HSE06 gives B_i in m-HfO2 (charge -2, spin 1/2, about C1 symmetry, nucleus: O with 4 Hf at 2.12 to 2.27 Å, 2.64 Å from the atom with the most spin) (remark: this charge is never the stable one) an isotropic ¹⁷O hyperfine coupling a of -42.8 MHz, an axial ¹⁷O hyperfine coupling b (A∥ = a + 2b) of -9.00 MHz, a quadrupole coupling eQVzz/h of ¹⁷O of 0.99 MHz, a field-gradient asymmetry η of 0.56, a net spin on the atom (in its Voronoi cell) of 0.072 electrons and a net s spin on the atom (in its PAW sphere) of 0.005 electrons.
PBEsol on HSE06 geometries predicts that Li_i in alpha-quartz SiO2 (space group P3221, no. 154) (charge 0, spin 1/2, about C1 symmetry, nucleus: O with 2 Si at 1.60 to 1.61 Å, 3.46 Å from the atom with the most spin) (remark: this charge is never the stable one; its structure isn't quite that of the measured centre) has an isotropic ¹⁷O hyperfine coupling a of -23.3 MHz, an axial ¹⁷O hyperfine coupling b (A∥ = a + 2b) of -1.16 MHz, a quadrupole coupling eQVzz/h of ¹⁷O of -5.21 MHz and a net spin on the atom (in its Voronoi cell) of 0.036 electrons.